Computed values

With harmonic transition-state theory on RPBE//rev-vdW-DF2, we obtain for the bond-breaking step MoOCl4* → MoOCl3* + Cl* on oxygen-precovered molybdenum (321), 10.8 O nm⁻² (surface cell area 1.11 nm²) (remark: the barrier may be too high, as the path starts above the reactants' lowest state; the layer rearranges into a higher form than its reference, and a lower one may exist; may be too fast, as any rise to the separated fragments isn't counted) a log10 of the reaction probability per collision from the gas (300 °C, if the layer doesn't block it) of -5.1.

Calculations on the reaction N2H4* → NH2NH* + H* on Ru(0001) precovered with 1.9 acac per nm² (1.59 nm² cell, acac: acetylacetonate) with harmonic transition-state theory on r2SCAN+rVV10//rev-vdW-DF2 (remark: the same calculation in rev-vdW-DF2 missed its lab check on clean surfaces' barriers; the barrier may be far too high, as the path may not begin at the reactant's lowest pose; any barrier to entering the layer is left out) yield a log10 of the reaction probability per collision from the gas (300 °C, if the layer doesn't block it) of 0.0.